beta-N4Si3, O-on-N substitution (O_N), charge +1, C3h symmetry, atom: the defect's O, with 3 Si as neighbours; RPBE at r²SCAN's lattice; highest single-atom vibrational wavenumber with all other atoms frozen: 605 cm-1
4H-SiC (P63mc), Si on C's site next to interstitial O, 4H polytype, charge -2, Cs symmetry, atom: the defect's O, with 3 Si as neighbours; RPBE at r²SCAN's lattice; highest single-atom vibrational wavenumber with all other atoms frozen: 656 cm-1
α-quartz O2Si (P3221, #154), P-on-Si substitution (P_Si), charge +1, C2 symmetry, atom: the defect's P, with 4 O as neighbours; RPBE at r²SCAN's lattice; highest single-atom vibrational wavenumber with all other atoms frozen: 749 cm-1
Si, C–H complex (C_Si–H_i), charge 0, C3v symmetry, atom: the defect's C, with 1 H and 3 Si as neighbours; DFT-r2SCAN; highest single-atom vibrational wavenumber with all other atoms frozen: 835 cm-1; single-atom vibrational frequency along the axis of intermediate stiffness with all other atoms frozen: 618 cm-1; ν̃_E (softest axis, all other atoms fixed): 611 cm-1